DFT results

Compound, Symmetry, Method, Remark, Result
SrMn₂Cl₆, P3̄1m, DFT-PBEsol, -, reciprocal of the direction-averaged inverse hole effective mass 2.037 m₀; G_Hill 13.28 GPa; aggregate Young's modulus Y (VRH) 35.55 GPa; elastic stiffness coefficient c11 60.19 GPa; elastic stiffness coefficient c12 31.95 GPa; elastic stiffness coefficient c13 27.59 GPa
K5AgO2Te, P4/mmm, hybrid DFT (HSE06), -, reciprocal of the direction-averaged inverse hole effective mass 1.483 m₀
Cu₂ThBr₆, P3̄1m, BEEF-vdW, doubtful, reciprocal of the direction-averaged inverse hole effective mass 2.675 m₀
Ba₂SrTeS₂, Cm, DFT (r2SCAN), -, reciprocal of the direction-averaged inverse hole effective mass 0.547 m₀; energy relative to the composition-weighted average of Ba₂SrS₃ and Ba₂SrTe₃ in their P3̄m1 forms 53.88 meV/atom
Rb₄HClBr₂, P2/m, PBEsol+D3(BJ), doubtful, reciprocal of the direction-averaged inverse hole effective mass 4.235 m₀
Li4AgCl5, R3m, DFT-PBEsol, -, reciprocal of the direction-averaged inverse hole effective mass 2.180 m₀; G_Hill 6.46 GPa; aggregate Young's modulus Y (VRH) 17.89 GPa; elastic stiffness coefficient c11 34.49 GPa; elastic stiffness coefficient c12 20.11 GPa
Mg₂SbAsO₆, Cmcm, mBEEF, -, reciprocal of the direction-averaged inverse hole effective mass 2.875 m₀
Ba2ZnTe2F2, P-4m2, AK13, -, reciprocal of the direction-averaged inverse hole effective mass 1.076 m₀
NaICl₂, P6₃/mmc, SCAN+rVV10, -, reciprocal of the direction-averaged inverse hole effective mass 1.326 m₀
Li₂MgCdSb₂, P4̄m2, DFT (r2SCAN), -, reciprocal of the direction-averaged inverse hole effective mass 0.213 m₀
Rb₂TaNbS₆, Imm2, hybrid DFT (HSE06), -, reciprocal of the direction-averaged inverse hole effective mass 0.920 m₀
BaB₂ZrS₃O₃, P1, DFT (r2SCAN), doubtful, reciprocal of the direction-averaged inverse hole effective mass 3.021 m₀
Li₆OTe₂, P3̄m1, TASK, -, reciprocal of the direction-averaged inverse hole effective mass 0.507 m₀
KLuO₂, R3m, DFT (r2SCAN), doubtful, reciprocal of the direction-averaged inverse hole effective mass 1.194 m₀
half-Heusler HfPtGe, -, DFT-PBEsol, -, reciprocal of the direction-averaged inverse hole effective mass 0.326 m₀; G_Hill 66.36 GPa; aggregate Young's modulus Y (VRH) 175.7 GPa; elastic stiffness coefficient c11 229.1 GPa; elastic stiffness coefficient c12 135.2 GPa
Ag2CdSiS4, Pmn21, DFT-PBEsol, -, reciprocal of the direction-averaged inverse hole effective mass 0.847 m₀; G_Hill 17.98 GPa; aggregate Young's modulus Y (VRH) 49.46 GPa; Poisson's ratio νH in the Hill approximation 0.375; isotropic aggregate VP 4.386 km/s